Q: What does r²SCAN-D4//ωB97X-D3(BJ) give for the product complex of the gas-phase silylation Co(EtCp)2 + SiH4 → Co(EtCp)(SiH3) + EtCpH (doublet; EtCpH: 1-ethylcyclopentadiene) (remark: not checked against measurements)?
A: The ΔH(298 K) relative to separated reactants is 28.6 kJ/mol.

Q: What does PBE0-D3(BJ)//ωB97X-D3(BJ) give for the reactant complex of the gas-phase oxidative addition Ir(Me-amd)(CO)2 + SiH2Cl2 → Ir(Me-amd)(SiH2Cl)Cl(CO)2 (singlet; Me-amd: N,N'-dimethylacetamidinate) (remark: not checked against measurements)?
A: The ΔH(298 K) relative to separated reactants is -24.5 kJ/mol.

Task: estimate the r²SCAN-D4//ωB97X-D3(BJ) result for the reactant complex of the gas-phase oxidative addition Ni(CO)3 + H2S → NiH(SH)(CO)3 (singlet) (remark: not checked against measurements).
Answer: ΔH(298 K) relative to separated reactants -61.9 kJ/mol

Task: estimate the PW6B95-D3(BJ)//ωB97X-D3(BJ) result for an intermediate in the gas-phase exchange of ligands between TaH2Cl3 and BH3 to give TaH3Cl2 and BH2Cl (singlet, with both the old and the new bonds) (remark: not checked against measurements).
Answer: ΔH(298 K) relative to separated reactants -97.2 kJ/mol